Calculations on LuLaBaO₂ (#59) ((2,2) superlattice) with r2SCAN meta-GGA yield a density of 5.200 g/cc, a mean nearest-neighbour (NN) spacing of 2.549 Å, a lattice parameter a of 4.050 Å, a b of 18.83 Å, a length of lattice vector c of 8.095 Å and an average distance from La to its 4 nearest neighbors of 2.374 Å.
Calculations on NiRh₃ (#221) with DFT (PBEsol) yield a density of 11.84 g/cc, a mean nearest-neighbour (NN) spacing of 2.631 Å, a lattice parameter a of 3.721 Å and an average distance from Ni to its 12 nearest neighbors of 2.631 Å.